DFT results

BaZnGe3 (I4mm) by r²SCAN → density of states within about 0.2 eV of the Fermi level 0.296 states/eV per atom